Calculated properties

Within rev-vdW-DF2, SiH<sub>2</sub>Cl/Ir(111) is found to have a shortest bond from adsorbate Si to surface Ir of 2.31 Å, a shortest bond from adsorbate Cl to surface Ir of 2.49 Å, a Si-H bond length within the adsorbate of 1.49 Å and a Si-Cl bond length within the adsorbate of 2.22 Å.